Cu5Zn (space group P-3m1); DFT (PBEsol); density of states within about 0.2 eV of the Fermi energy: 0.296 states/eV per atom
InNaO (space group P4/mmm), +1.2% biaxial strain in the (001) plane; WC; density of states within about 0.2 eV of the Fermi energy: 0.224 states/eV per atom; mean Fermi speed: 5.418 10⁵ m/s
Ge3S2Te3Se, freestanding sheet, on the lattice of Sn3S2Te3Se; DFT-LDA (remark: doubtful); density of states within about 0.2 eV of the Fermi energy: 0.280 states/eV per atom
Ni4N (space group P-43m), +2% biaxial strain in the (001) plane; DFT (PBEsol); density of states within about 0.2 eV of the Fermi energy: 0.882 states/eV per atom; E_strain: 0.331 meV atom⁻¹; avg. in-plane stress (+ = tension): 0.289 GPa
beta-Cr2N (space group P-31m), +1.5% biaxial strain in the (0001) plane, other dimensions held; PW91; density of states within about 0.2 eV of the Fermi energy: 1.044 states/eV per atom
fcc Al; DFT (PBEsol); density of states within about 0.2 eV of the Fermi energy: 0.403 states/eV per atom; mean Fermi speed: 14.49 10⁵ m/s
ordered Si0.5Sn0.5 (space group Pmma), -1.5% biaxial strain in the (001) plane; r2SCAN meta-GGA (remark: doubtful); density of states within about 0.2 eV of the Fermi energy: 0.050 states/eV per atom
VTaSi2 (space group Pmmm); LAK; density of states within about 0.2 eV of the Fermi energy: 0.517 states/eV per atom; mean Fermi speed: 6.011 10⁵ m/s